{"formula": "LiRhSi", "sg": "Pnma", "xc": "r²SCAN", "bulk elastic modulus [GPa]": 114}